Relaxed structures from a DFT study of a neutral S atom on Ge's site in clean Ge(001)-2×1, strained by −3.0% in its plane

They can include metastable forms and reference structures, such as a clean host or a free molecule. Learned potentials proposed many of the starting structures, and made any amorphous part.

A slab (Ge111H16S), relaxed in r2SCAN+rVV10 with the first 32 atoms held:
128
Lattice="10.975 0 0 0 10.975 0 0 0 32.5" pbc="T T F"
H 3.304 0.56 6
H 8.791 0.56 6
H 4.928 2.184 6
H 10.415 2.184 6
H 0.56 3.304 6
H 6.047 3.304 6
H 2.184 4.928 6
H 7.671 4.928 6
H 3.304 6.047 6
H 8.791 6.047 6
H 4.928 7.671 6
H 10.415 7.671 6
H 0.56 8.791 6
H 6.047 8.791 6
H 2.184 10.415 6
H 7.671 10.415 6
Ge 4.116 1.372 7.026
Ge 9.603 1.372 7.026
Ge 1.372 4.116 7.026
Ge 6.859 4.116 7.026
Ge 4.116 6.859 7.026
Ge 9.603 6.859 7.026
Ge 1.372 9.603 7.026
Ge 6.859 9.603 7.026
Ge 0 0 8.47
Ge 5.487 0 8.47
Ge 2.744 2.744 8.47
Ge 8.231 2.744 8.47
Ge 0 5.487 8.47
Ge 5.487 5.487 8.47
Ge 2.744 8.231 8.47
Ge 8.231 8.231 8.47
Ge 1.372 1.372 9.904
Ge 6.859 1.372 9.911
Ge 4.115 4.116 9.91
Ge 9.603 4.116 9.904
Ge 1.372 6.859 9.911
Ge 6.86 6.86 9.903
Ge 4.116 9.603 9.904
Ge 9.603 9.603 9.91
Ge 2.743 0 11.342
Ge 0 2.743 11.342
Ge 8.231 5.488 11.341
Ge 5.488 8.231 11.341
Ge 8.231 -0.001 11.355
Ge 5.486 2.744 11.355
Ge 2.744 5.486 11.355
Ge -0.001 8.231 11.354
Ge 4.109 1.367 12.792
Ge 9.608 1.377 12.79
Ge 1.367 4.109 12.792
Ge 6.863 4.122 12.79
Ge 4.122 6.864 12.79
Ge 9.597 6.855 12.791
Ge 1.376 9.608 12.79
Ge 6.855 9.596 12.792
Ge 0.005 0.005 14.233
Ge 2.732 2.732 14.238
Ge 8.241 2.756 14.23
Ge 5.494 5.494 14.236
Ge 10.968 5.481 14.232
Ge 2.756 8.241 14.23
Ge 8.22 8.22 14.238
Ge 5.481 10.968 14.232
Ge 6.862 1.376 15.65
Ge 1.376 6.862 15.649
Ge 1.366 1.365 15.704
Ge 4.114 4.114 15.656
Ge 9.604 4.118 15.698
Ge 6.856 6.856 15.707
Ge 4.118 9.604 15.698
Ge 9.601 9.601 15.656
Ge 8.23 0.006 17.086
Ge 5.488 2.742 17.088
Ge 2.741 5.488 17.087
Ge 0.006 8.231 17.086
Ge 10.968 2.742 17.153
Ge 8.234 5.484 17.158
Ge 5.484 8.233 17.157
Ge 2.743 10.968 17.154
Ge 4.134 1.394 18.562
Ge 9.574 1.35 18.571
Ge 1.394 4.133 18.561
Ge 6.841 4.081 18.568
Ge 4.081 6.84 18.566
Ge 9.637 6.881 18.562
Ge 1.351 9.574 18.572
Ge 6.881 9.636 18.562
Ge 5.505 0.032 20.01
Ge 8.181 2.691 20.032
Ge 2.782 2.782 20.009
Ge 0.033 5.505 20.008
Ge 5.456 5.457 19.991
Ge 2.692 8.18 20.032
Ge 8.295 8.295 19.991
Ge 10.955 10.955 20.009
Ge 6.876 6.882 21.3
Ge 1.379 1.384 21.373
Ge 9.597 4.107 21.364
Ge 4.103 9.599 21.366
Ge 4.123 4.122 21.533
Ge 9.626 9.624 21.549
Ge 6.834 1.349 21.572
Ge 1.351 6.832 21.572
Ge 8.215 5.511 22.734
Ge 5.508 8.22 22.739
Ge 10.964 2.74 22.804
Ge 2.732 10.967 22.804
Ge 5.451 2.741 23.036
Ge 2.742 5.45 23.038
Ge 10.946 8.213 23.038
Ge 8.216 10.945 23.039
Ge 6.986 4.159 24.308
Ge 4.16 6.983 24.31
Ge 3.952 1.408 24.432
Ge 9.519 1.522 24.406
Ge 1.418 3.945 24.437
Ge 9.397 6.881 24.391
Ge 6.895 9.39 24.397
Ge 1.522 9.514 24.408
Ge 0.671 0.666 25.241
Ge 10.265 4.782 25.188
Ge 4.793 10.257 25.186
S 5.852 5.848 25.499
Ge 8.529 3.179 26.034
Ge 7.6 7.587 26.03
Ge 3.183 8.529 26.036
Ge 2.347 2.337 26.099

A slab (Ge111H16S), relaxed in r2SCAN+rVV10 with the first 32 atoms held:
128
Lattice="10.975 0 0 0 10.975 0 0 0 32.5" pbc="T T F"
H 3.304 0.56 6
H 8.791 0.56 6
H 4.928 2.184 6
H 10.415 2.184 6
H 0.56 3.304 6
H 6.047 3.304 6
H 2.184 4.928 6
H 7.671 4.928 6
H 3.304 6.047 6
H 8.791 6.047 6
H 4.928 7.671 6
H 10.415 7.671 6
H 0.56 8.791 6
H 6.047 8.791 6
H 2.184 10.415 6
H 7.671 10.415 6
Ge 4.116 1.372 7.026
Ge 9.603 1.372 7.026
Ge 1.372 4.116 7.026
Ge 6.859 4.116 7.026
Ge 4.116 6.859 7.026
Ge 9.603 6.859 7.026
Ge 1.372 9.603 7.026
Ge 6.859 9.603 7.026
Ge 0 0 8.47
Ge 5.487 0 8.47
Ge 2.744 2.744 8.47
Ge 8.231 2.744 8.47
Ge 0 5.487 8.47
Ge 5.487 5.487 8.47
Ge 2.744 8.231 8.47
Ge 8.231 8.231 8.47
Ge 1.372 1.372 9.904
Ge 6.86 1.372 9.911
Ge 4.115 4.115 9.91
Ge 9.603 4.116 9.904
Ge 1.372 6.86 9.911
Ge 6.859 6.859 9.903
Ge 4.116 9.603 9.904
Ge 9.603 9.603 9.911
Ge 2.744 0 11.342
Ge 0 2.744 11.342
Ge 8.231 5.488 11.341
Ge 5.488 8.231 11.341
Ge 8.232 0 11.356
Ge 5.487 2.744 11.355
Ge 2.744 5.487 11.355
Ge 0 8.232 11.356
Ge 4.11 1.366 12.791
Ge 9.609 1.377 12.792
Ge 1.366 4.11 12.791
Ge 6.864 4.122 12.79
Ge 4.122 6.864 12.79
Ge 9.596 6.854 12.792
Ge 1.377 9.609 12.792
Ge 6.854 9.596 12.792
Ge 0.012 0.012 14.237
Ge 2.736 2.737 14.234
Ge 8.236 2.751 14.231
Ge 5.502 5.502 14.235
Ge 10.963 5.476 14.234
Ge 2.751 8.236 14.231
Ge 8.225 8.225 14.237
Ge 5.476 10.963 14.234
Ge 4.119 4.119 15.649
Ge 1.375 1.375 15.706
Ge 6.858 1.368 15.65
Ge 9.598 4.112 15.7
Ge 1.368 6.858 15.65
Ge 6.864 6.863 15.709
Ge 4.113 9.598 15.7
Ge 9.606 9.606 15.655
Ge 8.234 0.005 17.088
Ge 5.487 2.743 17.08
Ge 2.743 5.488 17.08
Ge 0.004 8.234 17.088
Ge 10.969 2.743 17.156
Ge 8.238 5.488 17.16
Ge 5.489 8.238 17.16
Ge 2.743 10.969 17.156
Ge 9.584 1.342 18.576
Ge 4.143 1.391 18.558
Ge 1.392 4.143 18.557
Ge 6.84 4.081 18.56
Ge 4.082 6.84 18.56
Ge 9.639 6.887 18.57
Ge 1.342 9.583 18.576
Ge 6.887 9.639 18.569
Ge 5.54 0.062 20.02
Ge 2.75 2.75 19.989
Ge 8.207 2.713 20.016
Ge 5.44 5.439 19.987
Ge 0.063 5.54 20.019
Ge 2.713 8.207 20.016
Ge 8.278 8.278 20.002
Ge 10.923 10.922 20.037
Ge 9.623 4.125 21.35
Ge 6.852 6.854 21.305
Ge 1.359 1.359 21.378
Ge 4.125 9.624 21.35
Ge 4.091 4.09 21.505
Ge 6.894 1.379 21.58
Ge 1.379 6.893 21.579
Ge 9.592 9.591 21.593
Ge 8.285 5.562 22.723
Ge 5.56 8.285 22.725
Ge 2.758 0.002 22.796
Ge 0.002 2.758 22.796
Ge 5.434 2.729 23.008
Ge 2.729 5.434 23.008
Ge 10.951 8.204 23.093
Ge 8.205 10.95 23.093
Ge 6.895 4.252 24.241
Ge 4.252 6.894 24.242
Ge 4.162 1.214 24.435
Ge 9.73 1.37 24.413
Ge 1.216 4.16 24.435
Ge 9.458 6.804 24.445
Ge 6.805 9.457 24.446
Ge 1.373 9.728 24.412
Ge 2.046 2.044 25.238
Ge 8.98 3.524 25.299
Ge 3.525 8.978 25.302
S 5.913 5.912 25.531
Ge 10.612 5.241 26.043
Ge 7.706 7.705 26.001
Ge 5.243 10.61 26.044
Ge 0.375 0.373 26.062

A slab (Ge111H16S), relaxed in r2SCAN+rVV10 with the first 32 atoms held:
128
Lattice="10.975 0 0 0 10.975 0 0 0 32.5" pbc="T T F"
H 3.304 0.56 6
H 8.791 0.56 6
H 4.928 2.184 6
H 10.415 2.184 6
H 0.56 3.304 6
H 6.047 3.304 6
H 2.184 4.928 6
H 7.671 4.928 6
H 3.304 6.047 6
H 8.791 6.047 6
H 4.928 7.671 6
H 10.415 7.671 6
H 0.56 8.791 6
H 6.047 8.791 6
H 2.184 10.415 6
H 7.671 10.415 6
Ge 4.116 1.372 7.026
Ge 9.603 1.372 7.026
Ge 1.372 4.116 7.026
Ge 6.859 4.116 7.026
Ge 4.116 6.859 7.026
Ge 9.603 6.859 7.026
Ge 1.372 9.603 7.026
Ge 6.859 9.603 7.026
Ge 0 0 8.47
Ge 5.487 0 8.47
Ge 2.744 2.744 8.47
Ge 8.231 2.744 8.47
Ge 0 5.487 8.47
Ge 5.487 5.487 8.47
Ge 2.744 8.231 8.47
Ge 8.231 8.231 8.47
Ge 1.371 1.372 9.904
Ge 6.86 1.372 9.91
Ge 4.116 4.116 9.91
Ge 9.603 4.115 9.903
Ge 1.372 6.86 9.91
Ge 6.858 6.859 9.904
Ge 4.116 9.603 9.904
Ge 9.604 9.603 9.91
Ge 2.745 0.002 11.342
Ge 10.973 2.743 11.343
Ge 8.232 5.487 11.341
Ge 5.486 8.231 11.343
Ge 8.232 0 11.355
Ge 5.489 2.744 11.354
Ge 2.744 5.488 11.355
Ge 0.001 8.232 11.355
Ge 4.113 1.369 12.791
Ge 9.608 1.375 12.794
Ge 1.366 4.112 12.789
Ge 6.866 4.12 12.791
Ge 4.12 6.865 12.794
Ge 9.598 6.854 12.789
Ge 1.379 9.609 12.791
Ge 6.854 9.598 12.79
Ge 0.014 0.01 14.237
Ge 2.738 2.741 14.231
Ge 8.236 2.748 14.238
Ge 5.501 5.497 14.234
Ge 10.964 5.478 14.233
Ge 2.748 8.239 14.239
Ge 8.225 8.224 14.232
Ge 5.478 10.965 14.234
Ge 1.383 1.375 15.699
Ge 6.853 1.369 15.66
Ge 4.113 4.124 15.653
Ge 9.604 4.11 15.699
Ge 1.359 6.863 15.658
Ge 6.866 6.86 15.701
Ge 4.117 9.602 15.702
Ge 9.605 9.602 15.652
Ge 5.471 2.742 17.089
Ge 2.744 5.503 17.087
Ge 10.963 8.232 17.102
Ge 8.237 10.973 17.087
Ge 0.011 2.745 17.152
Ge 8.238 5.486 17.153
Ge 5.494 8.233 17.154
Ge 2.744 10.972 17.158
Ge 9.604 1.335 18.557
Ge 4.136 1.388 18.58
Ge 1.405 4.146 18.562
Ge 6.831 4.09 18.551
Ge 4.084 6.856 18.568
Ge 9.624 6.873 18.584
Ge 1.348 9.58 18.571
Ge 6.898 9.619 18.565
Ge 5.536 0.026 20.012
Ge 8.212 2.706 19.97
Ge 2.75 2.761 20.021
Ge 5.434 5.443 19.99
Ge 0.072 5.54 20.026
Ge 2.719 8.23 20.03
Ge 8.249 8.244 20.032
Ge 10.929 10.915 20.032
Ge 9.582 4.136 21.322
Ge 1.329 1.378 21.388
Ge 6.744 6.902 21.367
Ge 4.121 9.64 21.393
Ge 6.937 1.34 21.52
Ge 4.081 4.14 21.538
Ge 1.401 6.888 21.578
Ge 9.608 9.561 21.57
Ge 8.309 5.652 22.689
Ge 2.783 0.095 22.817
Ge 10.912 2.778 22.805
Ge 5.481 2.691 22.917
Ge 5.461 8.29 22.882
Ge 2.778 5.524 23.068
Ge 0.011 8.213 23.081
Ge 8.19 10.882 23.052
S 7.067 4.192 24.087
Ge 9.791 1.168 24.387
Ge 1.247 4.134 24.378
Ge 1.477 9.706 24.401
Ge 4.289 1.241 24.507
Ge 4.404 6.685 24.496
Ge 9.483 6.829 24.475
Ge 6.854 9.436 24.495
Ge 9.116 3.376 25.118
Ge 2.126 2.048 25.223
Ge 3.624 8.859 25.235
Ge 10.579 5.169 25.995
Ge 6.185 5.704 25.966
Ge 7.831 7.756 26.033
Ge 0.483 0.337 26.08
Ge 5.27 10.548 26.08

A slab (Ge111H16S), relaxed in r2SCAN+rVV10 with the first 32 atoms held:
128
Lattice="10.975 0 0 0 10.975 0 0 0 32.5" pbc="T T F"
H 3.304 0.56 6
H 8.791 0.56 6
H 4.928 2.184 6
H 10.415 2.184 6
H 0.56 3.304 6
H 6.047 3.304 6
H 2.184 4.928 6
H 7.671 4.928 6
H 3.304 6.047 6
H 8.791 6.047 6
H 4.928 7.671 6
H 10.415 7.671 6
H 0.56 8.791 6
H 6.047 8.791 6
H 2.184 10.415 6
H 7.671 10.415 6
Ge 4.116 1.372 7.026
Ge 9.603 1.372 7.026
Ge 1.372 4.116 7.026
Ge 6.859 4.116 7.026
Ge 4.116 6.859 7.026
Ge 9.603 6.859 7.026
Ge 1.372 9.603 7.026
Ge 6.859 9.603 7.026
Ge 0 0 8.47
Ge 5.487 0 8.47
Ge 2.744 2.744 8.47
Ge 8.231 2.744 8.47
Ge 0 5.487 8.47
Ge 5.487 5.487 8.47
Ge 2.744 8.231 8.47
Ge 8.231 8.231 8.47
Ge 1.371 1.373 9.904
Ge 6.86 1.371 9.91
Ge 4.116 4.116 9.91
Ge 9.603 4.115 9.904
Ge 1.372 6.859 9.91
Ge 6.859 6.86 9.904
Ge 4.115 9.603 9.904
Ge 9.603 9.603 9.91
Ge 2.743 0 11.342
Ge 0 2.745 11.343
Ge 8.23 5.486 11.341
Ge 5.487 8.232 11.343
Ge 8.231 -0.001 11.355
Ge 5.488 2.744 11.354
Ge 2.744 5.488 11.356
Ge 0 8.231 11.354
Ge 4.111 1.368 12.789
Ge 9.608 1.377 12.791
Ge 1.368 4.111 12.793
Ge 6.864 4.12 12.792
Ge 4.12 6.866 12.792
Ge 9.597 6.853 12.788
Ge 1.377 9.608 12.791
Ge 6.855 9.598 12.793
Ge 0.005 0.005 14.234
Ge 2.735 2.732 14.235
Ge 8.241 2.752 14.236
Ge 5.492 5.494 14.234
Ge 10.968 5.484 14.233
Ge 2.753 8.244 14.236
Ge 8.221 8.216 14.234
Ge 5.481 10.971 14.233
Ge 1.373 1.364 15.7
Ge 6.858 1.376 15.658
Ge 4.11 4.117 15.656
Ge 9.608 4.116 15.698
Ge 1.367 6.869 15.655
Ge 6.857 6.853 15.702
Ge 4.121 9.608 15.701
Ge 9.599 9.598 15.652
Ge 0.006 2.742 17.149
Ge 5.483 2.748 17.093
Ge 2.735 5.493 17.086
Ge 0 8.241 17.097
Ge 8.224 10.965 17.085
Ge 8.235 5.482 17.153
Ge 5.486 8.23 17.152
Ge 2.746 10.972 17.16
Ge 9.591 1.332 18.547
Ge 4.137 1.398 18.572
Ge 1.397 4.138 18.565
Ge 6.838 4.091 18.57
Ge 4.078 6.846 18.561
Ge 9.627 6.879 18.564
Ge 1.36 9.577 18.582
Ge 6.881 9.617 18.571
Ge 5.49 0.007 20.011
Ge 8.191 2.669 19.989
Ge 2.79 2.796 20.023
Ge 0.034 5.519 20.009
Ge 5.453 5.475 19.993
Ge 2.698 8.18 20.041
Ge 8.283 8.268 20.018
Ge 10.957 10.958 20.015
Ge 9.582 4.093 21.326
Ge 1.368 1.414 21.375
Ge 6.79 6.932 21.356
Ge 4.094 9.596 21.396
Ge 6.888 1.301 21.529
Ge 9.637 9.603 21.542
Ge 4.105 4.18 21.551
Ge 1.368 6.819 21.578
Ge 8.239 5.55 22.686
Ge 2.738 0.046 22.799
Ge 10.956 2.786 22.813
Ge 5.461 2.692 22.93
Ge 5.434 8.238 22.872
Ge 10.967 8.206 23.034
Ge 8.225 10.895 23.039
Ge 2.78 5.53 23.108
S 6.915 4.22 24.126
Ge 4.063 1.344 24.448
Ge 9.53 1.5 24.355
Ge 1.517 3.911 24.446
Ge 9.449 6.809 24.404
Ge 1.533 9.545 24.42
Ge 4.26 6.886 24.504
Ge 7.033 9.304 24.471
Ge 10.322 4.69 25.148
Ge 0.681 0.697 25.232
Ge 4.903 10.159 25.196
Ge 8.403 3.184 25.857
Ge 5.959 5.676 25.904
Ge 3.18 8.566 26.05
Ge 2.431 2.303 26.107
Ge 7.812 7.594 26.106

A slab (Ge111H16S), relaxed in r2SCAN+rVV10 with the first 32 atoms held:
128
Lattice="10.975 0 0 0 10.975 0 0 0 32.5" pbc="T T F"
H 3.304 0.56 6
H 8.791 0.56 6
H 4.928 2.184 6
H 10.415 2.184 6
H 0.56 3.304 6
H 6.047 3.304 6
H 2.184 4.928 6
H 7.671 4.928 6
H 3.304 6.047 6
H 8.791 6.047 6
H 4.928 7.671 6
H 10.415 7.671 6
H 0.56 8.791 6
H 6.047 8.791 6
H 2.184 10.415 6
H 7.671 10.415 6
Ge 4.116 1.372 7.026
Ge 9.603 1.372 7.026
Ge 1.372 4.116 7.026
Ge 6.859 4.116 7.026
Ge 4.116 6.859 7.026
Ge 9.603 6.859 7.026
Ge 1.372 9.603 7.026
Ge 6.859 9.603 7.026
Ge 0 0 8.47
Ge 5.487 0 8.47
Ge 2.744 2.744 8.47
Ge 8.231 2.744 8.47
Ge 0 5.487 8.47
Ge 5.487 5.487 8.47
Ge 2.744 8.231 8.47
Ge 8.231 8.231 8.47
Ge 1.372 1.372 9.904
Ge 6.86 1.372 9.91
Ge 4.115 4.117 9.91
Ge 9.603 4.114 9.904
Ge 1.372 6.86 9.91
Ge 6.859 6.859 9.903
Ge 4.116 9.602 9.904
Ge 9.603 9.603 9.91
Ge 2.745 0.001 11.342
Ge 0 2.742 11.343
Ge 8.231 5.487 11.341
Ge 5.487 8.229 11.343
Ge 8.232 0 11.355
Ge 5.488 2.745 11.353
Ge 2.743 5.488 11.355
Ge 0.001 8.232 11.355
Ge 4.113 1.369 12.79
Ge 9.608 1.375 12.794
Ge 1.367 4.11 12.79
Ge 6.863 4.122 12.791
Ge 4.119 6.864 12.794
Ge 9.598 6.854 12.789
Ge 1.378 9.61 12.791
Ge 6.855 9.597 12.789
Ge 0.007 0.004 14.239
Ge 2.734 2.734 14.234
Ge 8.241 2.757 14.234
Ge 5.491 5.492 14.238
Ge 10.968 5.481 14.231
Ge 2.753 8.245 14.237
Ge 8.222 8.22 14.233
Ge 5.484 10.969 14.231
Ge 1.37 1.373 15.702
Ge 6.868 1.369 15.653
Ge 4.113 4.108 15.66
Ge 9.604 4.122 15.701
Ge 1.371 6.861 15.652
Ge 6.854 6.861 15.699
Ge 4.118 9.614 15.699
Ge 9.607 9.59 15.658
Ge 8.247 0 17.086
Ge 5.486 2.727 17.089
Ge 2.742 5.493 17.087
Ge 0.001 8.219 17.102
Ge 2.741 0.001 17.158
Ge 0.002 2.75 17.154
Ge 8.229 5.495 17.153
Ge 5.488 8.243 17.151
Ge 9.6 1.341 18.567
Ge 4.131 1.393 18.581
Ge 6.833 4.088 18.551
Ge 1.388 4.154 18.566
Ge 4.078 6.861 18.557
Ge 9.616 6.88 18.584
Ge 1.349 9.58 18.571
Ge 6.89 9.636 18.561
Ge 5.506 0.007 20.02
Ge 8.188 2.691 19.99
Ge 2.771 2.793 20.012
Ge 0.013 5.504 20.032
Ge 5.45 5.47 19.968
Ge 2.684 8.187 20.031
Ge 8.285 8.305 20.025
Ge 0 10.952 20.03
Ge 6.882 6.838 21.32
Ge 1.41 1.379 21.394
Ge 9.647 3.997 21.368
Ge 4.123 9.56 21.387
Ge 6.884 1.339 21.538
Ge 4.084 4.196 21.519
Ge 1.329 6.865 21.569
Ge 9.632 9.634 21.577
Ge 8.398 5.566 22.687
Ge 2.841 0.04 22.817
Ge 5.525 8.169 22.804
Ge 0.062 2.717 22.887
Ge 5.436 2.741 22.917
Ge 8.27 0.037 23.068
Ge 2.651 5.448 23.052
Ge 10.958 8.244 23.08
S 6.935 4.328 24.087
Ge 3.91 7.053 24.385
Ge 6.877 9.482 24.376
Ge 1.474 9.712 24.4
Ge 3.984 1.551 24.507
Ge 9.426 1.662 24.5
Ge 1.204 4.116 24.497
Ge 9.573 6.742 24.474
Ge 6.12 6.38 25.113
Ge 0.626 0.884 25.237
Ge 4.791 10.362 25.221
Ge 8.447 3.447 25.965
Ge 10.498 5.092 26.034
Ge 7.913 7.841 25.994
Ge 2.316 2.531 26.081
Ge 3.081 8.719 26.08

A slab (Ge111H16S), relaxed in r2SCAN+rVV10 with the first 32 atoms held:
128
Lattice="10.975 0 0 0 10.975 0 0 0 32.5" pbc="T T F"
H 3.304 0.56 6
H 8.791 0.56 6
H 4.928 2.184 6
H 10.415 2.184 6
H 0.56 3.304 6
H 6.047 3.304 6
H 2.184 4.928 6
H 7.671 4.928 6
H 3.304 6.047 6
H 8.791 6.047 6
H 4.928 7.671 6
H 10.415 7.671 6
H 0.56 8.791 6
H 6.047 8.791 6
H 2.184 10.415 6
H 7.671 10.415 6
Ge 4.116 1.372 7.026
Ge 9.603 1.372 7.026
Ge 1.372 4.116 7.026
Ge 6.859 4.116 7.026
Ge 4.116 6.859 7.026
Ge 9.603 6.859 7.026
Ge 1.372 9.603 7.026
Ge 6.859 9.603 7.026
Ge 0 0 8.47
Ge 5.487 0 8.47
Ge 2.744 2.744 8.47
Ge 8.231 2.744 8.47
Ge 0 5.487 8.47
Ge 5.487 5.487 8.47
Ge 2.744 8.231 8.47
Ge 8.231 8.231 8.47
Ge 1.372 1.371 9.905
Ge 6.859 1.372 9.908
Ge 4.116 4.115 9.91
Ge 9.602 4.117 9.905
Ge 1.372 6.86 9.909
Ge 6.861 6.857 9.906
Ge 4.115 9.603 9.903
Ge 9.603 9.603 9.91
Ge 0.001 2.747 11.341
Ge 5.488 8.232 11.34
Ge 2.742 10.972 11.344
Ge 8.232 0.003 11.351
Ge 5.487 2.74 11.354
Ge 2.746 5.489 11.352
Ge 8.231 5.484 11.35
Ge 0 8.231 11.354
Ge 4.109 1.364 12.792
Ge 9.607 1.381 12.788
Ge 1.369 4.115 12.788
Ge 6.863 4.109 12.797
Ge 4.122 6.865 12.789
Ge 9.601 6.857 12.795
Ge 1.375 9.606 12.796
Ge 6.855 9.602 12.785
Ge 0.005 0.015 14.231
Ge 2.736 2.74 14.229
Ge 8.239 2.742 14.246
Ge 5.497 5.495 14.231
Ge 10.971 5.479 14.237
Ge 2.749 8.231 14.237
Ge 8.225 8.235 14.229
Ge 5.478 10.962 14.234
Ge 1.363 1.386 15.693
Ge 6.861 1.35 15.668
Ge 4.114 4.118 15.652
Ge 9.602 4.121 15.701
Ge 1.375 6.853 15.67
Ge 6.871 6.859 15.686
Ge 4.116 9.594 15.698
Ge 9.603 9.614 15.656
Ge 2.738 0.008 17.126
Ge 5.505 2.76 17.079
Ge 2.74 5.467 17.109
Ge 5.487 8.204 17.141
Ge 10.974 8.242 17.086
Ge 8.225 10.953 17.123
Ge 10.965 2.749 17.161
Ge 8.257 5.52 17.153
Ge 4.136 1.406 18.522
Ge 6.857 4.123 18.544
Ge 1.344 9.603 18.546
Ge 9.563 1.366 18.582
Ge 1.359 4.153 18.597
Ge 4.102 6.815 18.574
Ge 9.644 6.908 18.593
Ge 6.895 9.547 18.581
Ge 5.493 10.971 19.926
Ge 2.743 2.735 19.984
Ge 8.235 2.807 20.021
Ge 5.5 5.453 20.037
Ge 2.702 8.199 19.961
Ge 10.91 10.929 20.001
Ge 0.037 5.566 20.076
Ge 8.248 8.193 20.098
Ge 4.144 9.548 21.301
Ge 6.862 1.344 21.39
Ge 1.341 1.351 21.353
Ge 4.064 4.119 21.488
Ge 9.592 4.208 21.469
Ge 6.912 6.729 21.523
Ge 1.439 6.906 21.579
Ge 9.567 9.633 21.561
S 5.477 2.693 22.743
Ge 2.766 10.926 22.699
Ge 0.066 2.799 22.793
Ge 5.552 8.272 22.765
Ge 8.251 0.148 23.019
Ge 8.202 5.378 23.148
Ge 2.865 5.577 23.109
Ge 0.014 8.292 23.052
Ge 4.138 1.283 24.205
Ge 6.755 9.735 24.298
Ge 9.629 1.648 24.387
Ge 1.224 4.34 24.396
Ge 1.228 9.925 24.424
Ge 9.686 6.825 24.516
Ge 4.311 7.057 24.474
Ge 2.059 2.224 25.083
Ge 6.339 4.325 25.111
Ge 3.392 9.196 25.162
Ge 8.68 3.734 25.294
Ge 7.658 7.789 25.39
Ge 5.219 10.814 25.95
Ge 0.317 0.648 26.029
Ge 10.621 5.18 26.123
Ge 5.908 6.422 26.357

A slab (Ge111H16S), relaxed in r2SCAN+rVV10 with the first 32 atoms held:
128
Lattice="10.975 0 0 0 10.975 0 0 0 32.5" pbc="T T F"
H 3.304 0.56 6
H 8.791 0.56 6
H 4.928 2.184 6
H 10.415 2.184 6
H 0.56 3.304 6
H 6.047 3.304 6
H 2.184 4.928 6
H 7.671 4.928 6
H 3.304 6.047 6
H 8.791 6.047 6
H 4.928 7.671 6
H 10.415 7.671 6
H 0.56 8.791 6
H 6.047 8.791 6
H 2.184 10.415 6
H 7.671 10.415 6
Ge 4.116 1.372 7.026
Ge 9.603 1.372 7.026
Ge 1.372 4.116 7.026
Ge 6.859 4.116 7.026
Ge 4.116 6.859 7.026
Ge 9.603 6.859 7.026
Ge 1.372 9.603 7.026
Ge 6.859 9.603 7.026
Ge 0 0 8.47
Ge 5.487 0 8.47
Ge 2.744 2.744 8.47
Ge 8.231 2.744 8.47
Ge 0 5.487 8.47
Ge 5.487 5.487 8.47
Ge 2.744 8.231 8.47
Ge 8.231 8.231 8.47
Ge 1.371 1.372 9.903
Ge 6.859 1.372 9.91
Ge 4.117 4.114 9.909
Ge 9.6 4.117 9.906
Ge 1.373 6.859 9.91
Ge 6.86 6.86 9.903
Ge 4.114 9.604 9.905
Ge 9.605 9.602 9.91
Ge 2.74 0 11.344
Ge 0 2.744 11.34
Ge 8.227 5.49 11.347
Ge 5.489 8.232 11.341
Ge 8.233 0 11.352
Ge 5.486 2.743 11.356
Ge 2.746 5.486 11.352
Ge 0.001 8.231 11.355
Ge 4.108 1.366 12.792
Ge 9.609 1.377 12.789
Ge 1.369 4.109 12.786
Ge 6.855 4.125 12.796
Ge 4.124 6.861 12.788
Ge 9.601 6.856 12.794
Ge 1.375 9.608 12.796
Ge 6.858 9.599 12.788
Ge 10.972 0.003 14.239
Ge 2.728 2.731 14.236
Ge 8.246 2.761 14.227
Ge 0.003 5.482 14.23
Ge 5.481 5.492 14.249
Ge 2.762 8.239 14.229
Ge 8.221 8.223 14.236
Ge 5.485 10.969 14.229
Ge 6.858 1.388 15.642
Ge 1.364 1.365 15.701
Ge 4.085 4.118 15.673
Ge 9.615 4.121 15.693
Ge 1.382 6.864 15.652
Ge 6.864 6.852 15.701
Ge 4.133 9.594 15.694
Ge 9.589 9.605 15.669
Ge 8.209 0.019 17.091
Ge 5.491 2.758 17.083
Ge 2.713 5.486 17.125
Ge 0.006 8.228 17.083
Ge 2.75 10.96 17.131
Ge 10.967 2.741 17.155
Ge 8.256 5.496 17.151
Ge 5.499 8.221 17.161
Ge 4.142 1.384 18.531
Ge 9.566 1.354 18.572
Ge 6.861 4.099 18.551
Ge 1.332 4.151 18.606
Ge 4.108 6.82 18.577
Ge 9.65 6.884 18.578
Ge 1.366 9.568 18.55
Ge 6.892 9.623 18.575
Ge 8.189 2.729 20.039
Ge 2.774 2.758 19.962
Ge 5.554 5.501 20.018
Ge 2.689 8.153 20.004
Ge 8.333 8.314 20.013
Ge 10.962 10.95 19.97
Ge 5.455 10.959 20
Ge 10.909 5.483 20.105
Ge 1.312 1.433 21.324
Ge 4.141 4.116 21.441
Ge 6.927 6.957 21.377
Ge 4.037 9.588 21.376
Ge 6.867 1.283 21.5
Ge 9.411 4.175 21.534
Ge 1.398 6.786 21.549
Ge 9.68 9.651 21.562
Ge 2.688 0.077 22.748
S 5.512 2.712 22.821
Ge 10.945 2.798 22.785
Ge 5.477 8.283 22.784
Ge 2.861 5.466 23.033
Ge 8.057 5.594 23.035
Ge 0.101 8.236 23.037
Ge 8.3 0.023 23.098
Ge 4.07 1.363 24.294
Ge 1.499 3.942 24.332
Ge 4.41 6.798 24.368
Ge 1.724 9.423 24.441
Ge 7.069 9.355 24.406
Ge 9.765 1.469 24.451
Ge 9.586 6.931 24.47
Ge 6.527 5.719 25.079
Ge 4.977 10.216 25.112
Ge 0.948 0.587 25.192
Ge 10.446 4.841 25.254
Ge 6.685 3.286 25.45
Ge 2.56 2.414 26.002
Ge 3.415 8.456 26.025
Ge 7.87 7.683 26.099
Ge 9.022 3.103 26.197
